First-principles data

Within r2SCAN meta-GGA, the (110) surface of Y3PdAg2 (space group P4/mmm) (7.5 Å film) is found to have a ⟨dNN⟩ of 2.984 Å, a distance between the top and bottom atomic planes of the slab of 5.153 Å and a min. internuclear distance of 2.819 Å.